Crystal & Space group & System & Method & Result \\
\hline
RhNbGe(001) & Pnma, no. 62 & top layer Rh, then Ge & DFT (r2SCAN) & perpendicular relaxation of the outermost rhodium atoms away from the slab's central plane -0.20 Å \\
Zr₈O₃N(110) & C2/m, no. 12 & top layer half a layer of O, then 2 Zr & DFT (r2SCAN) & perpendicular relaxation of the outermost oxygen atoms away from the slab's central plane -0.28 Å \\
FeMgY₂C(001) & P4/mmm, no. 123 & top layer half a layer of MgFe, then Y₂C & DFT (r2SCAN) & perpendicular relaxation of the outermost magnesium atoms away from the slab's central plane 0.48 Å; perpendicular relaxation of the outermost iron atoms away from the slab's central plane -0.09 Å \\
ZnAg₂(103) & I4/mmm, no. 139 & top layer ZnAg2, then ZnAg2 & DFT (r2SCAN) & perpendicular relaxation of the outermost silver atoms away from the slab's central plane -0.02 Å; perpendicular relaxation of the outermost zinc atoms away from the slab's central plane 0.07 Å \\
MoB₃ (molybdenum triboride) & R-3m, no. 166 & (0001) facet, top layer half a layer of Mo, then 3 B & DFT (r2SCAN) & perpendicular relaxation of the outermost molybdenum atoms away from the slab's central plane -0.21 Å \\
YBO₃ (yttrium orthoborate) & Cmcm, no. 63 & (310) facet, top layer 2 B, then 2 O & DFT (r2SCAN) & perpendicular relaxation of the outermost boron atoms away from the slab's central plane -0.46 Å \\
Sc2GeTe4 & C2/m & (20-1) surface, ending in Te over Sc & r2SCAN+rVV10 & perpendicular relaxation of the outermost tellurium atoms away from the slab's central plane 0.13 Å \\
HfY₃As₄(201) & Cmmm, no. 65 & top layer HfY3As4, then HfY3As4 & DFT (r2SCAN) & perpendicular relaxation of the outermost arsenic atoms away from the slab's central plane 0.09 Å; perpendicular relaxation of the outermost yttrium atoms away from the slab's central plane -0.09 Å; perpendicular relaxation of the outermost hafnium atoms away from the slab's central plane -0.28 Å \\
defect chalcopyrite Al₂HgTe₄(100) & - & top layer Te, then half a layer of Te and HgAl₂ & r2SCAN+rVV10 & perpendicular relaxation of the outermost tellurium atoms away from the slab's central plane 0.17 Å \\
SnNi₂Ho₆(101) & Immm, no. 71 & top layer half a layer of Sn, then HoNi & DFT (r2SCAN) & perpendicular relaxation of the outermost tin atoms away from the slab's central plane -0.35 Å \\
V₂CuAg₂BaO₈(001) & P-1, no. 2 & top layer half a layer of Cu, then O, O, Ag, O, V, O and Ba & DFT (r2SCAN) & perpendicular relaxation of the outermost copper atoms away from the slab's central plane -0.61 Å \\
Cu₂AgSbTe₄(001) & I-42m, no. 121 & top layer half a layer of Cu, then 2 Te & r2SCAN+rVV10 & perpendicular relaxation of the outermost copper atoms away from the slab's central plane -1.36 Å \\
Sc₆Se₂S₃(001) & C2/m, no. 12 & top layer half a layer of Se, then 3 Sc & DFT (r2SCAN) & perpendicular relaxation of the outermost selenium atoms away from the slab's central plane 0.06 Å \\
NiCo₇(110) & Fm-3m, no. 225 & top layer half a layer of Co, then Co₃Ni & DFT (r2SCAN) & perpendicular relaxation of the outermost cobalt atoms away from the slab's central plane -0.18 Å \\
spinel Zr₂CuS₄(110) & - & top layer half a layer of ZrS₂, then CuZrS₂ & DFT (r2SCAN) & perpendicular relaxation of the outermost zirconium atoms away from the slab's central plane -0.39 Å \\
Rb2Pb4O7 & P-1 & (001) surface, ending in 2 O over Pb2O & DFT (r2SCAN) & perpendicular relaxation of the outermost oxygen atoms away from the slab's central plane 0.04 Å \\